Computed values

Ga5AlAs6 (R3); PBE; effective mass of electrons: 0.03 m₀
beta-CuCl; PBE+D3; effective mass of electrons: 0.23 m₀; vs experiment: CuCl (cubic (Td), F-43m): electron mass 0.4 m_e (single crystal)
monoclinic MoLiCsO₄ (#8); PBEsol (remark: doubtful); effective mass of electrons: 3.07 m₀
monoclinic HfO2 (P21/c); PBEsol; effective mass of electrons: 1.29 m₀
TiSi2O6 (C2), -3.6% uniaxial strain along [010]; PBE (remark: doubtful); effective mass of electrons: 7.18 m₀
rhombohedral GaAsP₂Te₆ (#146); rVV10 (remark: doubtful: the gap is so narrow that the bands may be inverted); effective mass of electrons: 0.29 m₀
HfSnS2Se2 (P3m1), -1.5% biaxial strain in the (0001) plane; GLLB-SC; effective mass of electrons: 0.49 m₀
LuBiAl2O6 (P4/mmm); r2SCAN; effective mass of electrons: 0.36 m₀
RbLiNb2O6 (R3); WC (remark: doubtful); effective mass of electrons: 3.32 m₀
monoclinic NbInBa₄O₈ (#12), (100) in-plane biaxial strain of +3%; PBE (remark: doubtful); effective mass of electrons: 2.04 m₀
anatase TiO₂, (100) in-plane biaxial strain of -0.8%; PBE; effective mass of electrons: 0.59 m₀; vs experiment: unstrained TiO2 (anatase, I41/amd): electron mass 1 m_e (smallest effective mass, slightly oxygen-deficient)
Mo2S3Se (P3m1), +2.4% uniaxial strain along [1-100]; PBE+D3(BJ) (remark: doubtful); effective mass of electrons: 0.65 m₀